Computed values

BEEF-vdW predicts that the (10-10) surface of BaGa$_5$ (#191) (7.9 Å thick film) (remark: doubtful) has a density of states within about 0.2 eV of the Fermi level of 0.310 states/eV per atom. PBEsol+SOC predicts that the (101) surface of SrFe$_2$P$_2$ (#139) (3.6 Å thick film) has a density of states within about 0.2 eV of the Fermi level of 0.823 states/eV per atom, a largest spin moment on one atom of 1.795 μB and a largest orbital moment on one atom, in size of 0.098 μB. HSE03+SOC predicts that the (010) surface of TiPt2 (Immm) (7.5 Å film) has a density of states within about 0.2 eV of the Fermi level of 0.827 states/eV per atom. r2SCAN-L gives BaLaPd2P2 (P-3m1) a density of states within about 0.2 eV of the Fermi level of 0.259 states/eV per atom. r²SCAN predicts that Pd$_2$CuIn (#156) has a density of states within about 0.2 eV of the Fermi level of 0.423 states/eV per atom and a mean Fermi velocity of 6.115 10⁵ m/s. r²SCAN gives a (110) slab of Zr$_2$MnRh (~11 Å thick, outermost Mn replaced by Ni) a density of states within about 0.2 eV of the Fermi level of 0.469 states/eV per atom. r²SCAN predicts that the (100) surface of TiCo8 (I4/mmm) (11.2 Å film) (remark: doubtful) has a density of states within about 0.2 eV of the Fermi level of 0.822 states/eV per atom, a spin polarisation near the Fermi level of -70.37 % and a largest spin moment on one atom of 2.004 μB. HSE06 predicts that the (001) surface of RhCo$_3$Ni$_2$Al$_6$ (#12) (12.2 Å thick film) has a density of states within about 0.2 eV of the Fermi level of 0.216 states/eV per atom, a spin polarisation near the Fermi level of 9.39 % and a largest spin moment on one atom of 1.619 μB. GGA-PBEsol gives InGa$_3$N$_3$As (#8) a density of states within about 0.2 eV of the Fermi level of 0.075 states/eV per atom, a shear modulus (Hill average) of 50.71 GPa, a Young's modulus (Hill average) of 133.4 GPa, a Poisson's ratio (Hill average) of 0.316, a Vickers hardness (empirical estimate) of 7.657 GPa and a longitudinal speed of sound in a polycrystal of 5.541 km/s. vdW-DF-cx gives a (100) slab of Ir$_8$Rh (slab thickness ca. 8 Å, Miller indices {110} referred to the underlying cubic lattice) a density of states within about 0.2 eV of the Fermi level of 1.164 states/eV per atom. optB88-vdW predicts that the (11-20) surface of ZrTa$_2$WC$_4$ (#160) (7.9 Å thick film) has a density of states within about 0.2 eV of the Fermi level of 0.445 states/eV per atom. WC predicts that a (110) film of Ti2NbSb (about 10 Å thick (on the ordered crystal's own axes), with Bi for the outermost Sb) has a density of states within about 0.2 eV of the Fermi level of 0.934 states/eV per atom. MS0 gives NbAuAl (#107) a density of states within about 0.2 eV of the Fermi level of 0.561 states/eV per atom and a mean Fermi velocity of 3.864 10⁵ m/s. GGA-PBEsol gives the (100) surface of GeSiCSn (#25) (12.6 Å thick film) a density of states within about 0.2 eV of the Fermi level of 0.140 states/eV per atom. r²SCAN predicts that the (100) surface of SrNiSi$_3$ (#107) (6.2 Å thick film) (remark: doubtful) has a density of states within about 0.2 eV of the Fermi level of 0.541 states/eV per atom. GGA-PBEsol gives the (10-10) surface of Ti$_2$Mn$_3$Si (#194) (12.2 Å thick film) a density of states within about 0.2 eV of the Fermi level of 1.149 states/eV per atom, a spin polarisation near the Fermi level of 11.49 % and a largest spin moment on one atom of 3.140 μB. r²SCAN gives an ultrathin sheet of FeCoTe4 (No. 10) (1 layer) a density of states within about 0.2 eV of the Fermi level of 0.444 states/eV per atom and a largest spin moment on one atom of 2.367 μB. WC predicts that Zr$_2$Ti$_2$C$_3$ (#12) has a density of states within about 0.2 eV of the Fermi level of 0.446 states/eV per atom. rev-vdW-DF2 gives the (100) surface of CuZn$_2$Al (#139) (3.8 Å thick film) a density of states within about 0.2 eV of the Fermi level of 0.509 states/eV per atom. HSE06 gives the (001) surface of TaPd$_2$ (#139) (16.7 Å thick film) a density of states within about 0.2 eV of the Fermi level of 0.354 states/eV per atom. r2SCAN+rVV10 gives a sheet of MnSeTe (P3m1) (2 layers) a density of states within about 0.2 eV of the Fermi level of 0.378 states/eV per atom, a spin polarisation near the Fermi level of 77.94 % and a largest spin moment on one atom of 3.558 μB. HSE06 gives the (110) surface of RuPt$_5$ (#123) (5.8 Å thick film) (remark: doubtful) a density of states within about 0.2 eV of the Fermi level of 0.888 states/eV per atom. HSE06 predicts that the (110) surface of dimolybdenum carbide (#58) (10.4 Å thick film) has a density of states within about 0.2 eV of the Fermi level of 0.456 states/eV per atom. HSE06 predicts that the (101) surface of PdZnIn4 (P4/mmm) (11.1 Å film) has a density of states within about 0.2 eV of the Fermi level of 0.371 states/eV per atom.